Simulation summary

δ-WN(11-20) slab in P-6m2, 8.5 Å thick layer by LDA -> WF 4.74 eV; vs experiment: WN (phase not stated): work function 5 eV
TaW, (100)-cut slab, ~11 Å thick, outermost W replaced by Nb by r2SCAN -> WF 3.91 eV
FeNi4(100) slab in C2/m, 10.8 Å thick layer by optB88-vdW -> WF 4.77 eV; vs experiment: FeNi4 (Fm-3m): work function 5 eV
ZnSnAsSb(11-20) slab in R3m, 6.4 Å thick layer by rev-vdW-DF2 -> WF 4.94 eV
NbW2S3Se3 in Cm, freestanding sheet, 1 monolayer by PBE+D3(BJ) (remark: doubtful) -> WF 5.46 eV
alpha-MoSi2(001) slab, 11.7 Å thick layer by PBE -> WF 4.45 eV; vs experiment: MoSi2 (I4/mmm): work function 4.73 eV
FeCo2Pd in P4mm, (110) surface, 5.6 Å film by PBE -> WF 4.67 eV
Al, (110) film, about 7 Å thick, with Fe for the outermost Al by PBEsol -> WF 4.86 eV
HfTaSe4 in C2/m, freestanding sheet, 1 monolayer by r²SCAN+SOC -> WF 4.83 eV
ScS, (001)-cut slab, thickness t ≈ 8 Å by PBE -> WF 2.88 eV
Y2Ni2BiSb(11-20) slab in R3m, 6.8 Å thick layer by r2SCAN -> WF 3.68 eV
rutile MoO2(001) slab in P4_2/mnm, 5.4 Å thick layer by LDA -> WF 4.41 eV; vs experiment: MoO2 (P21/c): work function 5.9 eV (photoemission spectroscopy)
InN, (110)-cut slab, ~8 Å thick, outermost In replaced by Ti by RPBE -> WF 3.26 eV
Pt2GeSi in Pmc21, (010) surface, 6.0 Å film by PBE -> WF 4.66 eV
InScNBi(11-20) slab in P3m1, 5.3 Å thick layer by PW91 (remark: doubtful: the cells may differ in a second way, such as a distortion that only some of them made, so their differences needn't come from the stated change) -> WF 3.41 eV
orthorhombic NiGe(010) slab in Pnma, 6.9 Å thick layer by vdW-DF-cx -> WF 4.48 eV
Co2NiSi6(100) slab in I4/mmm, 7.5 Å thick layer by WC -> WF 4.97 eV
O3-LiMoO2(11-20) slab, 8.3 Å thick layer by revPBE -> WF 3.14 eV
Na3Sn, (100) film, about 10 Å thick, with Zr for the outermost Na by r²SCAN+D3(BJ)+SOC -> WF 3.05 eV
Hf2Zr2N3(11-20) slab in R3m, 6.4 Å thick layer by r²SCAN+rVV10 -> WF 3.53 eV
FeSi-type RuSi in P213, (001) surface, 9.4 Å film by PBEsol -> WF 4.69 eV
1T-NbS2 in P-3m1, freestanding sheet, 2 ML by PBEsol -> WF 5.48 eV
ordered Zr0.5Ti0.5Si(100) slab in Pmn2_1, 7.5 Å thick layer by optB88-vdW -> WF 3.97 eV
Bi, (11-20) film, about 12 Å thick, with In for the outermost Bi by PBEsol -> WF 3.79 eV